First-principles data

We ran r2SCAN ΔSCF on r2SCAN+rVV10 geometries on an N atom (in C6H6N; bonded to H and C, and to Si of the surface) of the adsorbed product of the step OH* + aniline → NHPh* + H2O on α-cristobalite SiO2(101) with 4.9 single silanols per nm² (coverage 0.61 per nm²) (remark: its lab check passed, but had no case like this; the product may have lower forms) and found that its N 1s core ionization energy (relative to the vacuum level of the surface with no adsorbate, calibrated using one experimental peak) is 404.35 eV. When a surface N atom (bonded to 2 H and 2 Si; donating 2 H bonds to N; 1.4 Å below the adsorbate-free surface's top heavy atom) beside the adsorbed product of the step N-H* + MoCl5 → N-MoCl4* + HCl on (0001) surface of β-Si3N4 with NH2 and NH coverages of 6.0 and 6.0 nm⁻² (adsorption density 0.67 nm⁻²) is calculated with PBEsol ΔSCF on r2SCAN+rVV10 geometries (remark: its lab check passed, but had no case like this; the product may have lower forms), the N 1s core ionization energy (relative to the vacuum level of the surface with no adsorbate, calibrated using one experimental peak) is 403.04 eV and the binding energy offset of the nitrogen 1s photoemission peak from the substrate's own peak is 2.49 eV.